Computed values

| Crystal | Space group | System | Method | Remark | Result | lab value |
|---|---|---|---|---|---|---|
| PbCs2Se2O8 | #166 | - | r2SCAN | without LO-TO splitting | ω_max(Γ) 911 1/cm | - |
| ordered BiSeI0.75Cl0.25 | #8 | - | r2SCAN+D3(BJ) | - | calculated band gap 1.5 eV | - |
| ordered HfTeSe2.5S1.5 | #1 | - | rVV10 | - | directionally averaged hole effective mass (harmonic mean) 0.180 m₀; Hill shear modulus 21.01 GPa; Hill Young's modulus E_H 52.17 GPa; maximum phonon frequency at Γ (simulation cell) 286.8 1/cm; formation energy referenced to the C2/m phases of HfTeSe4 and HfTeS4 -4.361 meV per atom; ν_H 0.242 | - |
| ZnCa4O5 | #79 | shear strain of +1.8% between the [001] and [110] directions | HSE06 | - | min. optical phonon freq. at Γ (imag. as negative) 99.32 1/cm | - |
| CuBC4N4 | #215 | -4.5% [001] uniaxial strain, lateral dimensions fixed | PBEsol | - | min. optical phonon freq. at Γ (imag. as negative) 45.15 1/cm; direction-averaged optical dielectric constant 3.375; direction-averaged n(0) 1.837; birefringence Δn (n_e − n_o) -0.036 | - |
| LaSr2Ca3 | P4/mmm | - | PBEsol | - | formation energy from the elements 0.1 eV atom⁻¹ | - |
| SrCuSeF | P4/nmm | +1% uniaxial strain along [110] | PBEsol | - | E_strained − E_unstrained 0.352 meV per atom; uniaxial tensile stress (negative in compression) 0.639 GPa | - |
| Sn2Pd | #225 | - | PET-OMAD-S (machine-learned potential) | - | min. optical phonon freq. at Γ (imag. as negative) 129.7 1/cm | - |
| Ga4Pd3Y | #123 | - | r2SCAN-L | - | formation energy from the elements -0.6 eV atom⁻¹ | - |
| SnPb2O6 | C2/m | - | HSE06 | - | longitudinal sound velocity v_l (polycrystalline) 4.423 km s⁻¹; S-wave velocity of the polycrystalline material 2.200 km s⁻¹; Debye temperature from elastic constants 305.6 K | - |
| B3 BeTe | - | ε_[001] = +1.5%, uniaxial | r2SCAN | - | calculated band gap 2.3 eV | unstrained BeTe (F-43m): band gap 2.8 eV (indirect) |
| SnSrO2 | #59 | - | r2SCAN+D3(BJ) | doubtful | conduction-band effective mass 0.67 m₀ | - |
| AlZnMg | #107 | - | PBEsol | - | ρ × λ (directional average) 8.098 10⁻¹⁶ Ω m²; basal-plane resistivity scaling figure of merit (ρ_0λ) 8.048 10⁻¹⁶ Ω m²; ρ_0λ along c 8.201 10⁻¹⁶ Ω m²; ν_H 0.305; longitudinal sound velocity v_l (polycrystalline) 5.197 km s⁻¹; S-wave velocity of the polycrystalline material 2.751 km s⁻¹ | - |
| Cu2ZnSiS2Te2 | C2 | - | r2SCAN | - | formation energy from the elements -0.4 eV atom⁻¹ | - |
| Au3CaB | #187 | - | r2SCAN+SOC | - | electronic DOS in a window of about ±0.2 eV centered on the Fermi energy 0.351 states/eV per atom | - |
| GaAu2Mn | #225 | same cell size and shape as MnCu2Ga | rSCAN | - | electronic DOS in a window of about ±0.2 eV centered on the Fermi energy 0.294 states/eV per atom; mean Fermi speed 9.727 10⁵ m/s; spin polarization near the Fermi level -16.47 %; largest atomic spin magnetic moment 3.679 Bohr magnetons | - |
| rock-salt CaO | - | shear strain of +4.5% between the [110] and [001] directions | LDA | - | calculated smallest direct gap 3.770 eV | unstrained CaO (NaCl structure, Fm-3m): smallest direct gap 6.88 eV (2 K, at X) |
| AgBO2 | #12 | - | LDA | - | conduction-band effective mass 0.74 m₀ | - |
| Al8AsN7 | F-43m | - | SCAN+rVV10 | - | formation energy from the elements -1.3 eV atom⁻¹ | - |
| NbTi2GeSi5 | #5 | - | r2SCAN+SOC | - | V/N 14 Å³ per atom | - |
| GaTi2B3 | #44 | - | r2SCAN+D3(BJ) | - | electronic DOS in a window of about ±0.4 eV centered on the Fermi energy 0.173 states/eV per atom | - |
| CoLuC2 | #38 | - | LDA | doubtful | mean Fermi speed 2.512 10⁵ m/s | - |
| Al2C | P63/mmc | - | r2SCAN | - | V/N 13 Å³ per atom | - |
| GaInZn4O7 | #194 | - | r2SCAN | without LO-TO splitting | ω_max(Γ) 639 1/cm | - |